Compound & Space group & Theory & Result \\
\hline
Ge1 La2 Lu2 O1 Si1 & Cmmm, orthorhombic & r²SCAN+rVV10 & average volume per atom 23 A^3/atom \\
B1 Fe6 Si2 & P$\bar{6}$2m, hexagonal & HSE & computed bandgap 0.0 eV \\